Simulation summary

Crystal; Symmetry; Theory; Volume [Å3/atom]
Ba2BiTaO6; P4/mmm; MACE-MPA-0 (machine-learned potential); 16
ZrWB4; No. 187; PBE; 10